DFT results

## amorphous 4:2:3 indium-gallium-zinc oxide, In atom (bonded to 5 O and 1 H; to 6 O without the defect; 2.40 Å from the defect) at interstitial H (charge -1; as H on metal; nearest metals Zn at 1.6 Å, In at 1.9 Å, In at 2.4 Å, In at 3.1 Å and In at 3.2 Å)
LAK on r²SCAN geometries results
remark: such values missed their lab check, which had only other elements; a learned potential made the glass; usually not the lowest form at this charge; includes a lasting rearrangement of the glass
¹¹⁵In quadrupolar coupling constant C_Q: -208 MHz

## gas-phase reaction Al(C2H5)2I → Al(C2H5) + CH3CH2I
RPBE//PBE0-D3(BJ) results
remark: not checked against measurements
reaction enthalpy at 298 K: 266.8 kJ mol⁻¹

## gallium antimonide-I, Ga-site P
r²SCAN+rVV10 with HSE06 band edges results
remark: a charge may not be stable
most positive thermodynamically stable charge state: 2 e

## β-Si3N4(0001) with respective NH2 and NH surface densities of 6.0 and 6.0 nm⁻², reaction N-H* + SiH3(NMe2) → N-SiH3* + HNMe2 (first ligand exchange), 1.50 nm² supercell
rev-vdW-DF2//r²SCAN+rVV10 results
remark: r2SCAN+rVV10 missed its lab check on barriers
activation energy from the adsorbed state: 1.08 eV
transition-state energy relative to the separated reactants: 0.73 eV
reverse activation energy relative to the adsorbed products: 1.25 eV
effective activation barrier E_eff (maximum height of any state above any preceding state, desorption included): 1.08 eV

## amorphous 1:3:2 indium-gallium-zinc oxide, Ga atom (bonded to 4 O; 3.85 Å from the defect) at an O vacancy holding one H (charge -1; as H on metal; the missing O was bonded to 2 Ga and 1 Zn; nearest metals Zn at 1.2 Å, Ga at 1.8 Å, Ga at 2.2 Å, Zn at 3.1 Å and Zn at 3.6 Å)
r2SCAN results
remark: such values missed their lab check; a learned potential made the glass; metals trap two of the electrons, and in HSE06 such forms are almost never as stable as charge +1; includes a lasting rearrangement of the glass
C_Q(⁷¹Ga): -22.8 MHz
electric field gradient asymmetry parameter: 0.17

## substitutional P on Al sites at the Σ5 (210)[001] STGB in L1₂ Al3Sc, solute coverage of 2.68 nm⁻²
LAK + Landauer transport results
remark: the same calculation in r2SCAN missed its lab check on pure metals' clean boundaries; may not be converged
solute-induced increase in specific grain boundary resistance: 0.5 fΩ m²
specific resistance: 2.06 fΩ m²
mean probability of electron backscattering at the interface: 54.2 %
Landauer conductance per unit area: 0.2626 ×10¹⁵ S/m²

## AlCl3 on clean monoclinic ZrO2(001), non-dissociative adsorption, θ = 0.93 nm⁻²
ωB97M-V//r²SCAN+rVV10 results
remark: not checked against measurements; counts from the monomer, though the vapour can be largely dimers; the surface is metastable, as it has a lower form; at best metastable, as a reacted form is lower in r2SCAN+rVV10
E_ads (negative for stable adsorption): -3.79 eV

## Mg-doped polar orthorhombic HfO2 (Pca2₁) with Mg on 3.12% of cation sites and charge-compensating vacancies on 1.56% of O sites, (111)-oriented film, ε = 0% (biaxial), one Hf31MgO63 special quasirandom structure, monodomain, x1 along the long cell axis, x3 along P referenced to fluorite
r2SCAN results
remark: not checked against measurements
e33: -1.17 C m⁻²
e31: -1.75 C m⁻²
e32: -1.42 C m⁻²
e15: -0.30 C m⁻²
e24: 0.59 C m⁻²

## SiCl4 adsorbed on fluorinated anatase TiO2(001), with 4.7 terminal F per nm², coverage 0.78 per nm², intact
HSE06-D3//r²SCAN+rVV10 results
remark: not checked against measurements; the real surface's reconstruction is left out
E_ads (negative for stable adsorption): -1.10 eV

## thermal ALD of Mo on Mo(110) using MoOF4 and SiH(CH3)3, doses: 10 Pa for 2 s then 100 Pa for 10 s, with 5 s purges
a mean-field microkinetic model on RPBE//rev-vdW-DF2 (worse than guessing on published processes) results
remark: this model missed its lab check; saturation is unsure, as dense layers rebuild the surface; no growth of Mo, with solid C favoured; that may be false, as this functional puts deposition too far uphill
net Mo growth per cycle at 300 °C: 0.00 atoms/nm²
net Mo growth per cycle at 400 °C: 0.00 atoms/nm²

## amorphous In-Ga-Zn oxide (In:Ga:Zn = 2:1:1), O atom (bonded to 2 In and 2 Zn; 2.43 Å from the defect) at interstitial H (charge -1; as H on metal; nearest metals Zn at 1.7 Å, In at 2.0 Å, Ga at 2.7 Å, In at 3.2 Å and In at 3.3 Å)
HSE06 on r²SCAN geometries results
remark: such values missed their lab check; a learned potential made the glass; usually not the lowest form at this charge
¹⁷O QCC (C_Q): -3.17 MHz

## gas-phase reaction Si(SiH3)(NMe2)3 → Si(SiH3)(NMe2)2 + NMe2
PBE0-D3(BJ) results
Si-N bond length to the leaving ligand in the reactant: 1.725 Å
total Wiberg-Mayer bond order to the leaving ligand: 0.81
compliance-based force constant of the bond that breaks: 393 N/m
electronic dissociation energy with fragments kept at their geometries in the reactant: 390 kJ mol⁻¹